formula, symmetry, case, functional, remark, result
Na(H3PO4)(HSO4), P21, -, r²SCAN+rVV10 and r²SCAN, signs depend on the cell's orientation, piezoelectric strain tensor component d34 6.0 pC/N; piezoelectric strain tensor component d36 -2.6 pC/N
CaBe2Ge2-type GdIr₂Si₂, -, -, DFT (PBEsol), -, resistivity ρ at 300 K 46.0 micro-ohm cm
B₂Ca₃O₆, "Pnnm, no. 58", -, r2SCAN meta-GGA, without LO-TO splitting, highest optical phonon frequency at Γ 1278 cm^-1
BiTe₂, "C2/m, no. 12", conduction-band electrons, r²SCAN + SOC, "The undoped crystal's own electrons and holes change the coefficient by 10 μV/K or more up to 10¹⁸ per cm³ at 300 K, up to 10¹⁹ at 600 K and up to 10²⁰ at 900 K, and the second set's often at heavier doping and lower temperature too. Those values, of which some even have their sign reversed, hang on the gap, and on giving electrons and holes the same relaxation time. r2SCAN usually makes a gap too narrow. HSE06 gives these bands a gap of 0.15 eV", 600 K Seebeck coefficient when doped to 1e+18 carriers per cubic centimeter -20 μV K⁻¹; 600 K Seebeck coefficient when doped to 1e+19 carriers per cubic centimeter -104 μV K⁻¹; 600 K Seebeck coefficient when doped to 1e+20 carriers per cubic centimeter -134 μV K⁻¹; 600 K Seebeck coefficient when doped to 1e+21 carriers per cubic centimeter -49 μV K⁻¹
Ca₃In₂P₄, "Pnnm, no. 58", -, r2SCAN meta-GGA, -, V/N 24.0 Å3/atom
HO₄RbSe, "P2₁2₁2₁, no. 19", -, r2SCAN meta-GGA, without LO-TO splitting, highest optical phonon frequency at Γ 2715 cm^-1
BaO₆PdSe₂, "C2/c, no. 15", conduction-band electrons, r²SCAN + SOC, -, 300 K Seebeck coefficient when doped to 1e+18 carriers per cubic centimeter -744 μV K⁻¹; 300 K Seebeck coefficient when doped to 1e+19 carriers per cubic centimeter -545 μV K⁻¹; 300 K Seebeck coefficient when doped to 1e+20 carriers per cubic centimeter -347 μV K⁻¹; 300 K Seebeck coefficient when doped to 1e+21 carriers per cubic centimeter -146 μV K⁻¹
SrPS4, P-1, -, HSE06 hybrid DFT, -, high-frequency dielectric constant ε_∞ 4.37; index of refraction 2.09; birefringence 0.179; reflectance in the transparent region below the gap 0.124; electronic dipole polarizability 18.8 Å³ per formula unit